Calculated properties

Crystal & Symmetry & Method & Volume [Å³/atom] \\
\hline
CaMgLaPt₂ & F222, No. 22 & SCAN+rVV10 & 23 \\
WTiSiGe3 & C2 & r2SCAN meta-GGA & 15 \\